Calculated properties

Q: What does HSE06 hybrid DFT give for near-interface N vacancy in HfO2/GaN(0001) (0.9 Å into the GaN from interface 2 (N-face (000-1) GaN against HfO2), site bonded to 3 Ga + 1 Hf) (remark: one site in one model; one charge is only metastable; this method missed its lab check; includes rebonding)?
A: The Franck–Condon (vertical) charge transition level, -2 → -1, above the GaN valence band edge is 2.74 eV, the reorganization energy in the final charge state, q = -2 → -1 is 1.02 eV and the mass-weighted distortion ΔQ (-1/-2) is 8.1 amu^½ Å.

Q: What does HSE06 hybrid DFT give for an N vacancy near the Si3N4/GaN interface, polar faces of GaN (GaN(000-1)/a-Si3N4, N face, interface 2, 1.8 Å into a-Si3N4, site coordinated by 3 Si) (remark: one site in one model; this method missed its lab check)?
A: The Franck–Condon (vertical) charge transition level, +3 → +2, above the GaN valence band edge is 2.40 eV, the reorganization energy in the final charge state, q = +3 → +2 is 1.36 eV, the Franck–Condon (vertical) charge transition level, +2 → +3, above the GaN valence band edge is 0.04 eV, the reorganization energy in the final charge state, q = +2 → +3 is 1.00 eV and the mass-weighted distortion ΔQ (+3/+2) is 2.1 amu^½ Å.